First-principles data

Formula & Case & Theory & Remark & Activation barrier (from the adsorbed state) [eV] & Transition-state energy (relative to the separated reactants) [eV] & Reverse barrier (from the adsorbed products) [eV] \\
\hline
a-Si$_{3}$N$_{4}$ with 4.3 NH$_{2}$/nm² and 4.3 NH/nm² & etch step (*N)2Si(OH)2 + H2O(g) + H2O(g) → (*N)Si(OH)3 + *NH + H2O(g) (H2O breaking the Si-N back bond, with a second H2O as the proton's relay; once the site has reacted with 1 H2O), central Si with r(Si–O) = 1.63, 1.66 Å and r(Si–N) = 1.75, 1.79 Å before reaction, scissile bond 1.75 Å, A$_{cell}$ = 1.16 nm² & rev-vdW-DF2//r2SCAN+rVV10 & r2SCAN+rVV10 missed its lab check on barriers; its edge-sharing tetrahedra may be unusually reactive; one patch of a glass that a learned potential made; one site of one small amorphous model; the surface is metastable, as it has a lower form & 1.78 & 0.60 & 0.39 \\